When copper(II) phosphate (P21/c) is calculated with r²SCAN, the mass per unit volume is 4.39 g cm⁻³, the energy above the convex hull of competing phases is 42 meV atom⁻¹ and the crystal binding energy relative to isolated atoms is 4.79 eV per atom. We ran r²SCAN on WGaSi (P4/nmm) and found that its mass per unit volume is 10.18 g cm⁻³, its energy above the convex hull of competing phases is 100 meV atom⁻¹, its crystal binding energy relative to isolated atoms is 5.25 eV per atom and its DOS at the Fermi level is 0.27 per eV per atom. We ran PBEsol+DMFT at 600 K with a fixed double counting, paramagnetic on Ti2VGa (F-43m) and found that its paramagnetic DMFT band gap is 0.0 eV, its correlation-induced mass enhancement calculated with DMFT is 1.64, its Sommerfeld coefficient γ per formula unit from DMFT is 33.2 mJ/(mol K²), its largest equal-time local moment along one axis in DMFT is 2.19 μ_B and its DMFT long-time local moment along one axis in the paramagnetic state, maximum over sites is 0.94 μ_B. We ran r²SCAN on beta-bismuth oxide and found that its computed minimum direct energy gap is 2.07 eV. When it is measured, the band gap is 2.58 eV (β, tetragonal). We ran r²SCAN on Zr2AlN MAX phase (10-12) and found that its work function φ is 3.4 eV. When α-quartz-type iron phosphate (P3121) is calculated with r2SCAN+U, the G-modulus is 18 GPa and the tensile modulus is 44 GPa. We ran r²SCAN on Hf4Os3Au (Im-3m) and found that its mean atomic volume is 18 Å³/atom. When the (20-3) surface of Cu2NiCl6 (C2/m) is calculated with r2SCAN+U, the surface formation energy is 0.1 J m⁻². When Mg2Ti3 (P4/nmm) is calculated with PET-MAD, harmonic, on a structure that the potential relaxed and DFT didn't, the wavenumber of the lowest-lying q = 0 optical phonon computed with an ML potential (negative for an unstable mode) is 52 cm-1, the ML-potential frequency of the top Gamma-point phonon excluding the LO shift is 281 cm-1, the MLIP-predicted frequency of the softest cell-doubling mode (negative for an unstable mode) is 27 cm-1, the largest imaginary phonon frequency from a machine-learning potential (given as negative, 0 if none) is 0 cm-1, the highest phonon wavenumber calculated with a machine-learning force field is 313 cm-1 and the average phonon frequency from a machine-learning interatomic potential is 200 cm-1. When ordered GeSe0.5S0.5 (P21/c) is calculated with rev-vdW-DF2, the mass per unit volume is 4.86 g cm⁻³ and the energy above the convex hull of competing phases is 15 meV atom⁻¹. We ran r²SCAN on cobalt monoboride (P-6m2) and found that its max. atomic moment is 0.40 μ_B, its volume magnetization μ0M is 0.00 T, its absolute spin polarisation at the Fermi level is 0.00 % and its energy of the lowest non-ferromagnetic order relative to the ferromagnetic state is -13.1 meV per magnetic atom. We ran r²SCAN on Al3BO6 (Pnma) and found that its formation energy from the elements is -3.1 eV per atom. We ran r²SCAN on VAs2O4 (P42/mbc) and found that its mean atomic volume is 14 Å³/atom. We ran r²SCAN on 2H-barium manganite (P63/mmc) (remark: not an altermagnet) and found that its degree of spin polarisation of a current flowing in the best direction is 0.00 %, its maximum altermagnetic splitting ΔE_max is 0.00 eV and its average AM spin splitting is 0.000 eV. We ran r2SCAN+rVV10 on Ti3S4F (P1) and found that its formation energy from the elements is -1.9 eV per atom. We ran r2SCAN+rVV10 on Sc2Si5Sb3 (C2/m) and found that its formation energy from the elements is -0.4 eV per atom. When CsTl3In4Se6 (C2/m) is calculated with HSE06+D3, the computed minimum direct energy gap is 0.67 eV, the computed Eg^SOC is 0.60 eV, the mass per unit volume is 6.47 g cm⁻³ and the energy above the convex hull of competing phases is 19 meV atom⁻¹. When CsFeO2 (P42/mnm) is calculated with r2SCAN+U, the G-modulus is 22 GPa and the tensile modulus is 58 GPa. We ran r2SCAN+rVV10 on ScHf3(CN2)3N3 (P21) and found that its formation energy from the elements is -1.1 eV per atom. When V2NiCu (Cmme) is calculated with r²SCAN, the mass per unit volume is 7.77 g cm⁻³, the energy above the convex hull of competing phases is 42 meV atom⁻¹, the crystal binding energy relative to isolated atoms is 4.57 eV per atom and the DOS at the Fermi level is 0.76 per eV per atom. When ScIrO4 (P21/c) is calculated with r²SCAN, the max. atomic moment is 0.68 μ_B, the volume magnetization μ0M is 0.00 T and the energy of the lowest non-ferromagnetic order relative to the ferromagnetic state is -47 meV per magnetic atom. When MnAl3 (I4/mmm) is calculated with r²SCAN, the max. atomic moment is 2.91 μ_B, the volume magnetization μ0M is 0.00 T, the absolute spin polarisation at the Fermi level is 0.00 % and the energy of the lowest non-ferromagnetic order relative to the ferromagnetic state is -40.9 meV per magnetic atom. We ran r2SCAN+rVV10 on Sc2Zr4O8Se2S (P3m1) and found that its mass per unit volume is 5.33 g cm⁻³, its energy above the convex hull of competing phases is 54 meV atom⁻¹ and its crystal binding energy relative to isolated atoms is 6.98 eV per atom. We ran r2SCAN+rVV10 on Ac2O2Se (Pnma) and found that its mass per unit volume is 8.43 g cm⁻³, its energy above the convex hull of competing phases is 59 meV atom⁻¹ and its crystal binding energy relative to isolated atoms is 6.56 eV per atom. When silver aluminate (I-4m2) is calculated with r²SCAN, the mass per unit volume is 5.09 g cm⁻³, the energy above the convex hull of competing phases is 141 meV atom⁻¹ and the crystal binding energy relative to isolated atoms is 5.08 eV per atom. When copper(I) vanadate (I-42m) is calculated with the RPA on formation and cohesion (on r2SCAN's orbitals), the RPA-calculated E_form is -1.27 eV per atom. When MgZnBeS3 (P21/c) is calculated with r2SCAN+rVV10, the net magnetic moment μ is 0.0 μB/atom. When Sr2Ca2Ru5Os3As8 (P2) is calculated with r²SCAN, the B0 is 77 GPa. When Co6InN3 (P4/nmm) is calculated with r²SCAN, the mean atomic volume is 13 Å³/atom. We ran r2SCAN+rVV10 on Mo2MnB2 (2 2 1) (P4/mbm) and found that its work function φ is 4.5 eV. We ran r²SCAN on Y2TiO5 (C2/m) and found that its formation energy from the elements is -3.7 eV per atom. When NiNb2N4 (C2/c) is calculated with r²SCAN, the mean atomic volume is 12 Å³/atom.